First-principles data

1. N2O adsorbed on hydroxylated wurtzite ZnO(10-10), with 3.0 terminal OH, 3.0 bridging OH and 3.0 H2O per nm², molecular adsorbate, areal density 0.75 nm⁻²: RPBE-D3//r2SCAN+rVV10 (remark: not checked against measurements) adsorption energy, defined as E(adsorbate/surface) − E(surface) − E(free adsorbate) -0.29 eV